DFT results

monoclinic Lu2RuSn2 (C2/m); DFT (r2SCAN); crystal elongation from the Wulff construction: 1.21; equilibrium crystal shape (ECS) flatness: 1.09; area fraction of the dominant facet family in the Wulff shape: 23.8 %; ⟨γ⟩_Wulff: 1.10 J/m^2; E_form (5 nm NP): -0.412 eV atom⁻¹; degree of sphericity of the equilibrium crystal habit: 0.92
orthorhombic LiSc2Te3 (Immm); DFT (r2SCAN); crystal elongation from the Wulff construction: 1.03; equilibrium crystal shape (ECS) flatness: 1.037; ⟨γ⟩_Wulff: 0.36 J/m^2; E_form (5 nm NP): -1.269 eV atom⁻¹; degree of sphericity of the equilibrium crystal habit: 0.84
triclinic CaSi2O5; r2SCAN+rVV10; crystal elongation from the Wulff construction: 1.12; equilibrium crystal shape (ECS) flatness: 1.158; area fraction of the dominant facet family in the Wulff shape: 21 %; ⟨γ⟩_Wulff: 1.34 J/m^2; E_form (5 nm NP): -3.071 eV atom⁻¹; degree of sphericity of the equilibrium crystal habit: 0.91
orthorhombic CsLi2BS3 (Pnma); r2SCAN+rVV10; crystal elongation from the Wulff construction: 1.15; equilibrium crystal shape (ECS) flatness: 1.09; area fraction of the dominant facet family in the Wulff shape: 52 %; ⟨γ⟩_Wulff: 0.315 J/m^2; E_form (5 nm NP): -1.192 eV atom⁻¹; degree of sphericity of the equilibrium crystal habit: 0.89
tetragonal NaCuTe (P4/nmm); r2SCAN+rVV10; crystal elongation from the Wulff construction: 1; equilibrium crystal shape (ECS) flatness: 1.28; area fraction of the dominant facet family in the Wulff shape: 49 %; ⟨γ⟩_Wulff: 0.38 J/m^2; E_form (5 nm NP): -0.500 eV atom⁻¹; degree of sphericity of the equilibrium crystal habit: 0.92
MgCd4O5 (I-4); DFT (r2SCAN); crystal elongation from the Wulff construction: 1.01; equilibrium crystal shape (ECS) flatness: 1; area fraction of the dominant facet family in the Wulff shape: 62 %; ⟨γ⟩_Wulff: 1.03 J/m^2; E_form (5 nm NP): -1.377 eV atom⁻¹; degree of sphericity of the equilibrium crystal habit: 0.914
tetragonal In4BiTe2 (I4_1/amd); r2SCAN+rVV10; crystal elongation from the Wulff construction: 1; equilibrium crystal shape (ECS) flatness: 1.048; ⟨γ⟩_Wulff: 0.36 J/m^2; E_form (5 nm NP): -0.050 eV atom⁻¹; degree of sphericity of the equilibrium crystal habit: 0.98
cubic Gd3ZnO (Pm-3m); DFT (r2SCAN); crystal elongation from the Wulff construction: 1; equilibrium crystal shape (ECS) flatness: 1; ⟨γ⟩_Wulff: 1.004 J/m^2; E_form (5 nm NP): -1.139 eV atom⁻¹; degree of sphericity of the equilibrium crystal habit: 0.97